Relaxed structures from a DFT study of these cases:
- a 2-atom Bi cluster on a free monolayer of MoS2, with one top S in 16 missing
- a single Bi adatom on a free monolayer of MoS2, with one top S in 16 missing
- a 3-atom Bi cluster on a free monolayer of MoS2, with one top S in 16 missing
- a 4-atom Bi cluster on a free monolayer of MoS2, with one top S in 16 missing
- a 5-atom Bi cluster on a free monolayer of MoS2, with one top S in 16 missing
- a 6-atom Bi cluster on a free monolayer of MoS2, with one top S in 16 missing

They can include metastable forms and reference structures, such as a clean host or a free molecule. Learned potentials proposed many of the starting structures, and made any amorphous part.

A slab (Bi5Mo16S31, net moment 1 μB), relaxed in r2SCAN+rVV10 with the first atom held:
52
Lattice="12.6927 0 0 -6.3464 10.9922 0 0 0 21.7" pbc="T T F"
S 1.587 0.916 2.052
S 4.765 0.929 2.043
S 7.937 0.933 2.042
S 0.014 3.679 2.046
S 3.185 3.683 2.044
S 6.354 3.683 2.042
S 9.533 3.681 2.038
S -1.57 6.428 2.043
S 7.951 6.423 2.035
S -3.166 9.174 2.048
S 0.008 9.176 2.044
S 11.115 0.938 2.051
S 1.606 6.435 2.054
S 4.775 6.441 2.053
S 3.181 9.18 2.059
S 6.346 9.181 2.117
Mo 3.182 1.848 3.593
Mo -0.002 1.853 3.606
Mo 6.352 1.851 3.596
Mo 9.521 1.858 3.596
Mo -1.574 4.597 3.597
Mo 1.597 4.599 3.602
Mo 4.772 4.6 3.598
Mo 7.949 4.593 3.595
Mo -3.158 7.337 3.603
Mo 0.012 7.345 3.602
Mo 6.392 7.328 3.6
Mo 3.183 7.357 3.616
Mo -4.736 10.069 3.617
Mo -1.577 10.09 3.601
Mo 1.585 10.097 3.601
Mo 4.743 10.12 3.629
S 1.591 0.926 5.14
S 3.186 3.681 5.15
S 4.767 0.936 5.152
S 7.934 0.94 5.151
S 11.101 0.963 5.173
S 0.011 3.687 5.157
S 6.357 3.681 5.15
S 9.531 3.684 5.153
S -1.569 6.423 5.155
S 1.595 6.427 5.16
S 4.782 6.44 5.159
S 7.965 6.417 5.165
S -3.152 9.156 5.167
S 0.005 9.175 5.158
S 3.161 9.184 5.174
Bi 6.308 9.162 5.838
Bi 2.942 2.143 8.439
Bi 0.103 1.287 8.462
Bi -4.017 10.239 8.577
Bi 1.717 0.955 10.946

A slab (Bi5Mo16S31, net moment 1 μB), relaxed in r2SCAN+rVV10 with the first atom held:
52
Lattice="12.6927 0 0 -6.3464 10.9922 0 0 0 21.7" pbc="T T F"
S 1.587 0.916 2.052
S 4.766 0.915 2.037
S 7.94 0.919 2.039
S 3.177 3.669 2.037
S 6.355 3.668 2.039
S 9.531 3.671 2.042
S 0.004 9.155 2.038
S 11.114 0.922 2.061
S 0.007 3.662 2.051
S -1.581 6.414 2.052
S 1.6 6.417 2.051
S 4.77 6.42 2.058
S 7.95 6.415 2.055
S -3.164 9.151 2.05
S 3.179 9.161 2.061
S 6.342 9.164 2.165
Mo -0.001 1.84 3.616
Mo 3.188 1.842 3.592
Mo 6.352 1.834 3.592
Mo 9.521 1.845 3.598
Mo -1.577 4.583 3.605
Mo 1.595 4.582 3.603
Mo 4.763 4.571 3.595
Mo 7.946 4.576 3.6
Mo -3.159 7.324 3.62
Mo 0.008 7.328 3.603
Mo 3.174 7.333 3.615
Mo 6.37 7.287 3.63
Mo -4.712 10.087 3.618
Mo -1.575 10.075 3.596
Mo 1.578 10.078 3.595
Mo 4.717 10.112 3.649
S 1.611 0.927 5.143
S 4.771 0.919 5.147
S 7.931 0.922 5.149
S 6.354 3.658 5.149
S 11.089 0.958 5.183
S 0.01 3.674 5.164
S 3.18 3.664 5.153
S 9.527 3.668 5.158
S -1.568 6.409 5.165
S 1.59 6.41 5.164
S 4.766 6.391 5.15
S 7.963 6.387 5.179
S -3.14 9.158 5.172
S 0.002 9.161 5.155
S 3.134 9.168 5.174
Bi 6.324 9.165 5.809
Bi 0.792 0.076 8.139
Bi 4.682 7.768 8.074
Bi 4.442 10.497 9.282
Bi 6.766 8.734 9.993

A slab (Bi5Mo16S31, net moment 1 μB), relaxed in PBEsol with the first atom held:
52
Lattice="12.6927 0 0 -6.3464 10.9922 0 0 0 21.7" pbc="T T F"
S 1.587 0.916 2.052
S 4.756 0.903 2.064
S 7.935 0.903 2.065
S 11.103 0.901 2.069
S 6.346 3.649 2.063
S -0.009 3.658 2.06
S 3.169 3.656 2.056
S 9.519 3.654 2.064
S -1.598 6.407 2.072
S 1.578 6.405 2.063
S 4.761 6.4 2.074
S 7.924 6.401 2.081
S -0.005 9.148 2.066
S 6.34 9.138 2.14
S -3.188 9.152 2.073
S 3.188 9.153 2.074
Mo 0 1.827 3.611
Mo 3.17 1.829 3.607
Mo 6.344 1.818 3.61
Mo 9.518 1.824 3.613
Mo -1.59 4.571 3.614
Mo 1.581 4.57 3.606
Mo 4.753 4.558 3.608
Mo 7.933 4.56 3.614
Mo -3.185 7.312 3.627
Mo -0.005 7.317 3.615
Mo 3.17 7.304 3.612
Mo 6.337 7.283 3.647
Mo -4.763 10.106 3.609
Mo -1.592 10.066 3.613
Mo 1.584 10.065 3.609
Mo 4.761 10.09 3.634
S 3.172 9.138 5.146
S 1.58 0.931 5.165
S 4.755 0.908 5.154
S 7.931 0.902 5.16
S 11.114 0.928 5.174
S 6.341 3.645 5.157
S -0.001 3.658 5.157
S 3.165 3.654 5.155
S 9.521 3.652 5.162
S -1.589 6.4 5.163
S 1.58 6.397 5.159
S 4.734 6.376 5.177
S 7.939 6.382 5.18
S -0.002 9.15 5.16
S -3.195 9.153 5.159
Bi 6.38 9.133 5.841
Bi 1.515 8.466 8.221
Bi 3.549 10.634 8.294
Bi 4.364 7.733 8.425
Bi 3.052 9.071 10.767

A slab (Bi5Mo16S31, net moment 1 μB), relaxed in rev-vdW-DF2 with the first atom held:
52
Lattice="12.6927 0 0 -6.3464 10.9922 0 0 0 21.7" pbc="T T F"
S 1.587 0.916 2.052
S 4.755 0.902 2.059
S 7.938 0.904 2.059
S 11.106 0.907 2.064
S -0.006 3.658 2.057
S 3.173 3.656 2.053
S 6.347 3.654 2.059
S 9.519 3.656 2.06
S -1.598 6.41 2.069
S 1.584 6.409 2.058
S 4.759 6.4 2.071
S 7.931 6.401 2.079
S 6.344 9.14 2.132
S -3.185 9.151 2.071
S -0.005 9.153 2.061
S 3.188 9.152 2.069
Mo 0.001 1.83 3.629
Mo 3.172 1.83 3.624
Mo 6.345 1.819 3.621
Mo 9.519 1.826 3.628
Mo -1.588 4.573 3.629
Mo 1.583 4.572 3.62
Mo 4.756 4.56 3.626
Mo 7.935 4.56 3.631
Mo -3.183 7.313 3.646
Mo -0.003 7.319 3.628
Mo 3.173 7.307 3.631
Mo -4.766 10.104 3.626
Mo -1.592 10.069 3.631
Mo 1.585 10.068 3.623
Mo 4.769 10.092 3.645
Mo 6.341 7.288 3.661
S 1.583 0.931 5.202
S 4.76 0.912 5.19
S 7.929 0.905 5.193
S 11.114 0.929 5.208
S 6.344 3.643 5.193
S 0.001 3.663 5.193
S 3.165 3.656 5.191
S 9.524 3.654 5.198
S -1.583 6.402 5.2
S 1.58 6.398 5.191
S 4.74 6.378 5.211
S 7.939 6.382 5.217
S 3.177 9.145 5.178
S -3.192 9.155 5.198
S -0.001 9.152 5.191
Bi 6.378 9.137 5.892
Bi 1.404 8.438 8.378
Bi 3.472 10.619 8.435
Bi 4.283 7.681 8.565
Bi 2.978 9.042 10.936

A slab (Bi6Mo16S31), relaxed in r2SCAN+rVV10 with the first atom held:
53
Lattice="12.6927 0 0 -6.3464 10.9922 0 0 0 21.7" pbc="T T F"
S 1.587 0.916 2.052
S 4.758 0.916 2.043
S 7.927 0.908 2.037
S 11.118 0.912 2.036
S -0.001 3.664 2.031
S 3.173 3.656 2.035
S 6.335 3.652 2.032
S 9.532 3.664 2.025
S -1.595 6.412 2.042
S 1.591 6.413 2.037
S 4.748 6.406 2.048
S 7.944 6.421 2.045
S 3.173 9.14 2.047
S 0 9.151 2.032
S -3.176 9.143 2.059
S 6.35 9.154 2.141
Mo 0.004 1.842 3.599
Mo 3.174 1.836 3.602
Mo 6.343 1.83 3.597
Mo 9.525 1.83 3.578
Mo -1.576 4.582 3.592
Mo 1.589 4.579 3.585
Mo 4.752 4.569 3.596
Mo 7.931 4.572 3.573
Mo -3.165 7.316 3.621
Mo 0 7.32 3.592
Mo 3.165 7.313 3.612
Mo 6.34 7.277 3.617
Mo -4.726 10.097 3.628
Mo -1.577 10.069 3.592
Mo 1.582 10.059 3.589
Mo 4.728 10.086 3.616
S 7.937 0.906 5.131
S 11.103 0.932 5.141
S 0.012 3.674 5.146
S 6.35 3.665 5.144
S 9.515 3.665 5.117
S 1.585 0.941 5.176
S 4.76 0.908 5.15
S 3.166 3.667 5.154
S -1.572 6.403 5.16
S 1.576 6.398 5.154
S 4.741 6.385 5.17
S 7.938 6.377 5.162
S 0.001 9.149 5.15
S 3.154 9.149 5.168
S -3.147 9.159 5.17
Bi 6.354 9.134 5.734
Bi 10.148 3.356 8.141
Bi 8.751 0.757 8.246
Bi 0.036 1.946 8.537
Bi 4.978 10.324 8.681
Bi 10.579 1.58 10.72

A slab (Bi6Mo16S31), relaxed in r2SCAN+rVV10 with the first atom held:
53
Lattice="12.6927 0 0 -6.3464 10.9922 0 0 0 21.7" pbc="T T F"
S 1.587 0.916 2.052
S 4.76 0.909 2.042
S 7.938 0.906 2.042
S 11.113 0.917 2.047
S 0.003 3.663 2.039
S 3.175 3.667 2.036
S 6.347 3.666 2.042
S 9.516 3.664 2.031
S -1.588 6.42 2.043
S 1.589 6.417 2.045
S 0.002 9.153 2.047
S 4.754 6.41 2.059
S 7.939 6.409 2.058
S -3.17 9.15 2.06
S 3.169 9.149 2.059
S 6.349 9.153 2.151
Mo 0.003 1.835 3.606
Mo 3.181 1.839 3.595
Mo 6.35 1.829 3.593
Mo 9.52 1.838 3.591
Mo -1.593 4.586 3.586
Mo 1.595 4.585 3.592
Mo 4.758 4.57 3.604
Mo 7.937 4.569 3.6
Mo -3.164 7.319 3.617
Mo 0.001 7.322 3.606
Mo 3.167 7.318 3.619
Mo 6.346 7.278 3.63
Mo -4.721 10.094 3.629
Mo -1.577 10.07 3.604
Mo 1.582 10.069 3.606
Mo 4.724 10.091 3.625
S -0.002 3.684 5.118
S 1.602 0.937 5.161
S 4.767 0.918 5.153
S 7.933 0.92 5.153
S 11.096 0.932 5.153
S 3.172 3.661 5.16
S 6.348 3.652 5.153
S 9.524 3.664 5.152
S -1.581 6.402 5.163
S 1.581 6.404 5.165
S 4.742 6.386 5.177
S 7.949 6.386 5.175
S -3.149 9.153 5.179
S 0 9.153 5.163
S 3.154 9.153 5.179
Bi 6.343 9.14 5.737
Bi -0.218 3.713 8.162
Bi 1.798 1.584 8.462
Bi 10.379 1.653 8.513
Bi 6.067 10.502 8.845
Bi -0.273 1.981 10.82

A slab (Bi6Mo16S31), relaxed in r2SCAN+rVV10 with the first atom held:
53
Lattice="12.6927 0 0 -6.3464 10.9922 0 0 0 21.7" pbc="T T F"
S 1.587 0.916 2.052
S 11.086 0.917 2.049
S -3.169 9.168 2.033
S 3.133 9.169 2.048
S 6.334 9.177 2.004
S 4.749 0.921 2.096
S 7.915 0.916 2.102
S -0.017 3.656 2.071
S 3.177 3.658 2.097
S 6.338 3.668 2.101
S 9.497 3.665 2.089
S -1.6 6.405 2.073
S 1.572 6.403 2.064
S 4.775 6.418 2.062
S 7.897 6.421 2.064
S -0.01 9.168 2.091
Mo -4.771 10.027 3.55
Mo 4.751 10.033 3.547
Mo -0.007 1.81 3.613
Mo 3.157 1.811 3.648
Mo 9.513 1.827 3.637
Mo -1.6 4.575 3.634
Mo 1.563 4.576 3.624
Mo 4.768 4.601 3.646
Mo 7.918 4.598 3.646
Mo -3.199 7.342 3.611
Mo -0.012 7.319 3.627
Mo 3.171 7.327 3.608
Mo 6.337 7.413 3.588
Mo -1.616 10.074 3.633
Mo 6.333 1.837 3.657
Mo 1.576 10.078 3.658
S 1.535 0.821 5.156
S 11.134 0.837 5.152
S 4.742 0.901 5.21
S 7.933 0.932 5.209
S -0.015 3.642 5.18
S 3.156 3.668 5.167
S 6.344 3.684 5.21
S 9.512 3.669 5.199
S -1.615 6.415 5.177
S 1.585 6.407 5.173
S 4.787 6.497 5.178
S 7.89 6.498 5.172
S -3.259 9.147 5.179
S -0.036 9.143 5.174
S 3.243 9.138 5.156
Bi 2.78 3.727 8.005
Bi 3.013 8.742 7.99
Bi 0.104 8.777 8.168
Bi 2.947 0.879 8.446
Bi 7.884 0.194 8.741
Bi 5.334 2.511 8.832

A slab (Bi6Mo16S31), relaxed in r2SCAN+rVV10 with the first atom held:
53
Lattice="12.6927 0 0 -6.3464 10.9922 0 0 0 21.7" pbc="T T F"
S 1.587 0.916 2.052
S 4.76 0.91 2.039
S 7.934 0.907 2.034
S 11.12 0.913 2.041
S 0.009 3.663 2.037
S 3.176 3.662 2.037
S 6.344 3.662 2.033
S 9.529 3.666 2.031
S -1.585 6.414 2.047
S 1.595 6.415 2.047
S 0.002 9.147 2.039
S 4.755 6.412 2.057
S 7.941 6.417 2.053
S -3.169 9.146 2.06
S 3.178 9.143 2.055
S 6.354 9.155 2.149
Mo 0.007 1.841 3.602
Mo 3.178 1.837 3.596
Mo 6.346 1.831 3.588
Mo 9.523 1.83 3.581
Mo -1.573 4.582 3.593
Mo 1.595 4.581 3.594
Mo 4.757 4.571 3.597
Mo 7.933 4.573 3.585
Mo -3.161 7.317 3.619
Mo 0.005 7.321 3.604
Mo 3.171 7.318 3.619
Mo 6.344 7.28 3.629
Mo -4.719 10.098 3.629
Mo -1.573 10.069 3.597
Mo 1.583 10.064 3.592
Mo 4.73 10.091 3.622
S 4.766 0.915 5.146
S 7.932 0.91 5.134
S 11.101 0.934 5.145
S 0.014 3.672 5.147
S 6.349 3.657 5.145
S 9.521 3.66 5.121
S 1.597 0.941 5.173
S 3.175 3.662 5.154
S -1.573 6.401 5.164
S 1.584 6.401 5.162
S 4.746 6.383 5.176
S 7.948 6.382 5.17
S -3.144 9.155 5.173
S 0.006 9.154 5.156
S 3.156 9.159 5.176
Bi 6.357 9.147 5.734
Bi 9.804 3.273 8.162
Bi 9.139 0.389 8.305
Bi -0.042 2.518 8.489
Bi 5.643 10.615 8.678
Bi 10.684 1.653 10.723

A slab (Bi6Mo16S31), relaxed in r2SCAN+rVV10 with the first atom held:
53
Lattice="12.6927 0 0 -6.3464 10.9922 0 0 0 21.7" pbc="T T F"
S 1.587 0.916 2.052
S 4.777 0.911 2.034
S 7.953 0.919 2.043
S 0.009 3.664 2.048
S 3.181 3.666 2.028
S 6.371 3.668 2.035
S 9.541 3.672 2.047
S 1.596 6.419 2.041
S 4.768 6.425 2.042
S 0.012 9.161 2.038
S 11.129 0.927 2.062
S -1.582 6.416 2.051
S 7.96 6.421 2.061
S -3.159 9.151 2.061
S 3.189 9.159 2.055
S 6.363 9.168 2.151
Mo 0.015 1.846 3.621
Mo 3.19 1.829 3.581
Mo 6.361 1.833 3.591
Mo 9.533 1.844 3.602
Mo -1.569 4.587 3.609
Mo 1.593 4.583 3.592
Mo 4.775 4.578 3.578
Mo 7.955 4.581 3.6
Mo -3.151 7.328 3.626
Mo 0.004 7.335 3.596
Mo 3.179 7.33 3.606
Mo 6.362 7.295 3.623
Mo -4.708 10.097 3.631
Mo -1.566 10.076 3.599
Mo 1.592 10.078 3.596
Mo 4.741 10.103 3.63
S 4.776 0.92 5.146
S 7.943 0.92 5.149
S 3.193 3.657 5.115
S 6.361 3.664 5.143
S 1.588 6.419 5.134
S 4.764 6.395 5.141
S 1.615 0.939 5.171
S 11.113 0.941 5.178
S 0.019 3.679 5.17
S 9.536 3.67 5.161
S -1.563 6.413 5.169
S 7.952 6.399 5.182
S -3.134 9.163 5.179
S 0.013 9.163 5.157
S 3.165 9.164 5.171
Bi 6.367 9.172 5.753
Bi 3.351 3.81 8.184
Bi 1.805 6.316 8.225
Bi 5.872 5.356 8.412
Bi 4.311 7.889 8.488
Bi 3.785 5.739 10.67

A slab (Bi6Mo16S31), relaxed in PBEsol with the first atom held:
53
Lattice="12.6927 0 0 -6.3464 10.9922 0 0 0 21.7" pbc="T T F"
S 1.587 0.916 2.052
S -3.18 9.182 2.029
S 6.328 9.184 2.018
S 4.747 0.932 2.092
S 7.911 0.923 2.104
S 11.077 0.916 2.053
S -0.023 3.658 2.064
S 3.175 3.664 2.097
S 6.331 3.676 2.102
S 9.489 3.667 2.083
S -1.608 6.413 2.062
S 1.571 6.411 2.058
S 4.771 6.423 2.062
S 7.886 6.425 2.059
S -0.009 9.18 2.087
S 3.128 9.186 2.052
Mo -4.776 10.04 3.549
Mo 4.743 10.042 3.55
Mo -0.011 1.813 3.599
Mo 3.153 1.816 3.639
Mo 9.507 1.835 3.63
Mo -1.606 4.583 3.616
Mo 1.555 4.582 3.61
Mo 4.762 4.61 3.641
Mo 7.914 4.604 3.635
Mo -0.017 7.324 3.608
Mo 3.166 7.341 3.598
Mo -3.208 7.352 3.592
Mo 6.328 7.412 3.582
Mo -1.621 10.082 3.617
Mo 6.328 1.845 3.652
Mo 1.572 10.086 3.657
S 1.539 0.824 5.139
S 11.127 0.85 5.133
S 3.144 3.673 5.147
S -1.623 6.425 5.149
S -0.049 9.144 5.147
S 3.236 9.145 5.148
S 4.737 0.904 5.195
S 7.925 0.942 5.2
S -0.021 3.65 5.157
S 6.339 3.692 5.197
S 9.509 3.68 5.179
S 1.578 6.418 5.152
S 4.777 6.506 5.161
S 7.888 6.501 5.15
S -3.262 9.156 5.156
Bi 2.556 3.624 7.88
Bi 2.868 8.818 7.961
Bi -0.033 8.706 8.056
Bi 2.612 0.75 8.169
Bi 7.593 0.229 8.628
Bi 5.027 2.246 8.783

A slab (Bi6Mo16S31), relaxed in rev-vdW-DF2 with the first atom held:
53
Lattice="12.6927 0 0 -6.3464 10.9922 0 0 0 21.7" pbc="T T F"
S 1.587 0.916 2.052
S -3.195 9.178 2.05
S 6.337 9.161 2.008
S 4.747 0.924 2.102
S 7.91 0.912 2.116
S 11.077 0.9 2.064
S -0.031 3.655 2.07
S 3.169 3.656 2.099
S 6.333 3.659 2.11
S 9.486 3.654 2.098
S -1.618 6.41 2.079
S 1.562 6.411 2.067
S 4.759 6.405 2.057
S 7.888 6.41 2.07
S -0.015 9.172 2.096
S 3.147 9.181 2.065
Mo -0.012 1.804 3.624
Mo -1.612 4.577 3.647
Mo 1.551 4.577 3.631
Mo -3.221 7.344 3.627
Mo -0.024 7.323 3.642
Mo 3.168 7.328 3.625
Mo 6.303 7.388 3.596
Mo 4.786 10.028 3.582
Mo -4.809 10.067 3.575
Mo -1.623 10.079 3.645
Mo 3.148 1.812 3.667
Mo 6.326 1.833 3.684
Mo 9.507 1.82 3.665
Mo 4.757 4.596 3.66
Mo 7.909 4.59 3.667
Mo 1.574 10.077 3.68
S 1.525 0.833 5.197
S 11.137 0.835 5.192
S 4.734 0.897 5.243
S -0.023 3.644 5.2
S 3.139 3.673 5.189
S 6.331 3.679 5.247
S 9.507 3.666 5.232
S -1.63 6.421 5.202
S 1.572 6.411 5.197
S 4.769 6.487 5.21
S 7.867 6.491 5.196
S -0.045 9.142 5.211
S 3.251 9.14 5.181
S -3.28 9.165 5.191
S 7.926 0.921 5.253
Bi 2.623 3.805 7.992
Bi 3.052 8.852 8.129
Bi 0.185 8.457 8.262
Bi 2.547 0.925 8.374
Bi 7.575 0.145 8.815
Bi 5.115 2.297 8.753

A slab (Bi6Mo16S31), relaxed in PBEsol with the first atom held:
53
Lattice="12.6927 0 0 -6.3464 10.9922 0 0 0 21.7" pbc="T T F"
S 1.587 0.916 2.052
S 4.776 0.912 2.033
S 7.951 0.92 2.041
S 0.009 3.667 2.05
S 3.176 3.671 2.032
S 6.368 3.669 2.037
S 9.541 3.674 2.044
S 1.594 6.419 2.046
S 4.765 6.426 2.046
S 0.01 9.16 2.037
S 11.126 0.928 2.061
S -1.585 6.419 2.052
S 7.955 6.423 2.063
S -3.161 9.154 2.06
S 3.186 9.16 2.058
S 6.359 9.168 2.152
Mo 0.015 1.848 3.612
Mo 3.19 1.831 3.573
Mo 6.359 1.833 3.582
Mo 9.531 1.847 3.592
Mo -1.57 4.589 3.6
Mo 1.59 4.587 3.592
Mo 4.771 4.58 3.574
Mo 7.955 4.581 3.592
Mo -3.154 7.33 3.619
Mo 0.002 7.335 3.592
Mo 3.174 7.329 3.603
Mo 6.358 7.292 3.617
Mo -4.707 10.099 3.62
Mo -1.565 10.077 3.59
Mo 1.588 10.078 3.589
Mo 4.735 10.106 3.621
S 4.774 0.92 5.128
S 7.941 0.922 5.13
S 3.191 3.656 5.104
S 6.361 3.665 5.127
S 9.536 3.67 5.143
S 1.585 6.422 5.132
S 4.761 6.394 5.129
S 0.01 9.165 5.141
S 1.615 0.941 5.151
S 11.111 0.945 5.158
S 0.014 3.679 5.153
S -1.566 6.415 5.153
S 7.949 6.398 5.168
S -3.135 9.165 5.16
S 3.161 9.165 5.156
Bi 6.366 9.178 5.737
Bi 3.519 3.872 8.117
Bi 2.034 6.409 8.203
Bi 6.066 5.383 8.253
Bi 4.571 7.95 8.407
Bi 4.035 5.773 10.577

A slab (Bi6Mo16S31), relaxed in rev-vdW-DF2 with the first atom held:
53
Lattice="12.6927 0 0 -6.3464 10.9922 0 0 0 21.7" pbc="T T F"
S 1.587 0.916 2.052
S 4.776 0.914 2.032
S 7.95 0.922 2.041
S 0.007 3.667 2.046
S 3.176 3.671 2.024
S 6.369 3.67 2.033
S 9.54 3.675 2.043
S -1.586 6.419 2.047
S 1.593 6.42 2.037
S 4.769 6.429 2.042
S 0.009 9.165 2.034
S 11.126 0.928 2.061
S 7.953 6.426 2.059
S -3.163 9.157 2.06
S 3.187 9.165 2.054
S 6.358 9.17 2.141
Mo 0.014 1.85 3.629
Mo 3.19 1.833 3.59
Mo 6.358 1.836 3.6
Mo 9.53 1.848 3.611
Mo -1.571 4.59 3.617
Mo 1.59 4.587 3.603
Mo 4.771 4.582 3.586
Mo 7.954 4.583 3.608
Mo -3.155 7.331 3.634
Mo 0.001 7.338 3.604
Mo 3.176 7.332 3.613
Mo 6.359 7.303 3.635
Mo -4.717 10.096 3.64
Mo -1.566 10.08 3.608
Mo 1.588 10.08 3.606
Mo 4.743 10.103 3.64
S 3.191 3.66 5.135
S 1.614 0.943 5.19
S 4.773 0.924 5.167
S 7.941 0.923 5.17
S 11.112 0.946 5.197
S 0.015 3.682 5.189
S 6.359 3.668 5.162
S 9.534 3.673 5.182
S -1.567 6.417 5.188
S 1.585 6.423 5.155
S 4.759 6.398 5.162
S 7.952 6.402 5.202
S -3.136 9.165 5.198
S 0.01 9.165 5.178
S 3.162 9.164 5.19
Bi 6.365 9.178 5.791
Bi 3.375 3.782 8.213
Bi 1.834 6.324 8.271
Bi 5.929 5.33 8.403
Bi 4.376 7.898 8.505
Bi 3.853 5.724 10.714
